Computed values

Compound & Case & Functional & Remark & Height above the adsorbate-free surface's top heavy atom [Å] \\
\hline
pristine RuAl (110) facet & Co atom (bonded to 5 C and Co, and to 2 Al and Ru of the surface) of intact adsorbed dicobalt hexacarbonyl tert-butylacetylene, surface coverage 1.00 nm⁻² & r2SCAN+rVV10 & at best metastable, as a reacted form is lower & 2.0 \\
Si(100)-(2×1):H with H–Si–Si–H dimers & F atom (in F4S, which has no bond to the surface; bonded to S; F-S 1.56 Å; one of 2 alike) of reacted SF6 (split into F4S (with no bond to the surface) and 2 × F (on Si)), surface coverage 0.85 nm⁻² & r2SCAN+rVV10 & other products may be lower & 3.9 \\
W(110) (clean surface) & C atom (in C5MoO5; bonded to O and Mo, and to 3 W of the surface; C-O 1.31 Å, C-Mo 2.17 Å, C-surface W 2.20 to 2.32 Å) of the adsorbed product of the step Mo(CO)6 → Mo(CO)5* + CO*, surface coverage 0.88 nm⁻² & r2SCAN+rVV10 & the product may have lower forms & 1.6 \\
α-cristobalite SiO2(101) with 4.9 single silanols per nm² & C atom (in C12H31MoN4; bonded to N and 3 C; C-N 1.48 Å, C-C 1.52 to 1.53 Å) of the adsorbed product of the step O-H* + Mo(NtBu)2(NMe2)2 → O-Mo(NtBu)(NHtBu)(NMe2)2*, coverage 0.61 per nm² & r2SCAN+rVV10 & the product may have lower forms & 2.3 \\
monoclinic HfO$_2$(-111) hydroxylated to 2.3 bridged and 2.3 terminal OH groups/nm² & Br atom (in Br3Hf; bonded to Hf, and to Hf of the surface; Br-Hf 2.66 Å, Br-surface Hf 2.87 Å) of the adsorbed product of the step O-H* + HfBr4 → O-HfBr3* + HBr, surface coverage 0.76 nm⁻² & r2SCAN+rVV10 & the product may have lower forms & 1.1 \\
amorphous Al2O3 with 7.2 F per nm² & Cl atom (bonded to Ti; Cl-Ti 2.25 Å) of intact adsorbed TiCl4, coverage 0.90 per nm² & r2SCAN+rVV10 & one small patch, and a learned potential made the glass; the surface is metastable, as it has a lower form; partly dissociated, with a bond stretched by over 18%; a bond of the surface opens & 0.7 \\
p(2×1)-O/Mo(110) (0.5 ML, threefold hollow) & O atom (bonded to C; O-C 1.14 Å; one of 3 alike) of intact adsorbed Mo(CO)6, surface coverage 0.89 nm⁻² & r2SCAN+rVV10 & at best metastable, as a reacted form is lower & 2.8 \\
bare TiN(100) & O atom (bonded to C; O-C 1.14 Å) of intact adsorbed W(CO)6, coverage 0.86 per nm² & r2SCAN+rVV10 & - & 5.2 \\
Ir(111) (clean surface) & O atom (bonded to C; O-C 1.14 Å; one of 3 alike) of intact adsorbed Mo(CO)6, surface coverage 0.98 nm⁻² & r2SCAN+rVV10 & at best metastable, as a reacted form is lower & 4.5 \\
InGaZnO$_4$ (amorphous, bare surface) & C atom (bonded to 3 F and C; C-F 1.33 to 1.34 Å, C-C 1.55 Å) of intact adsorbed hexafluoroacetylacetone (enol), surface coverage 0.86 nm⁻² & r2SCAN+rVV10 & one small patch, and a learned potential made the glass; at best metastable, as a reacted form is lower; a bond of the surface opens & 1.8 \\
amorphous Si3N4 with 4.3 NH2 and 4.3 NH per nm² & N atom (in C6H18HfN3; bonded to 2 C and Hf; N-C 1.45 Å, N-Hf 2.02 Å) of the adsorbed product of the step N-H* + Hf(NMe2)4 → N-Hf(NMe2)3* + HNMe2, coverage 0.86 per nm² & r2SCAN+rVV10 & one small patch, and a learned potential made the glass; the surface is metastable, as it has a lower form; the product may have lower forms & 0.9 \\
Ru(0001) (clean surface) & F atom (bonded to Mo, and to Ru of the surface; F-Mo 2.10 Å, F-surface Ru 2.19 Å; one of 2 alike) of intact adsorbed MoF6, surface coverage 0.99 nm⁻² & r2SCAN+rVV10 & at best metastable, as a reacted form is lower & 2.1 \\
bare, unpassivated (001) surface of the C54 polymorph of TiSi$_2$ & In atom (in C2H6In; bonded to 2 C, and to 2 Si and 2 Ti of the surface) of reacted InMe3 (split into C2H6In (on Si and Ti) and CH3 (on Si)), surface coverage 0.64 nm⁻² & r2SCAN+rVV10 & the thin slab distorts; the surface is metastable, as it has a lower form; other products may be lower & 2.0 \\
pristine MgO (100) facet & N atom (bonded to 2 C and Hf, and to Mg of the surface; N-C 1.46 Å, N-Hf 2.15 Å, N-surface Mg 2.29 Å; one of 2 alike) of intact adsorbed Hf(NMe2)4, surface coverage 0.71 nm⁻² & r2SCAN+rVV10 & - & 2.4 \\
CoSi$_2$(111) (bare, Si-Co-Si termination) & W atom (in Cl2W; bonded to 2 Cl, and to 4 Si and 3 Co of the surface) of reacted WCl5 (split into Cl2W (on Co and Si), 2 × Cl (on Si) and Cl (on Co and Si)), surface coverage 0.91 nm⁻² & r2SCAN+rVV10 & other products may be lower & 1.0 \\
bare Pnma-NiSi(010) (shortest cell edge along b) & O atom (bonded to C; O-C 1.16 Å) of intact adsorbed Co(CO)3(NO), surface coverage 0.89 nm⁻² & r2SCAN+rVV10 & the thin slab distorts; the surface is metastable, as it has a lower form; partly dissociated, with a bond stretched by over 18%; a bond of the surface opens & 2.8 \\